## AlAgCs2Br6 (Fm-3m)
GGA-PBE results
conduction-band effective mass: 0.21 m_e

## SiO2 (P2_13)
LDA results
conduction-band effective mass: 0.54 m_e
experiment: SiO2 (amorphous): electron mass 0.5 m_e (film, tunnelling effective mass, thermally grown thin oxide, Fowler-Nordheim tunnelling)

## B3N2P (Cm)
GGA-PBEsol results
conduction-band effective mass: 0.48 m_e

## AuKS (Cmcm), -2.4% strain along the [001] axis, no transverse cell relaxation
r²SCAN results
conduction-band effective mass: 0.46 m_e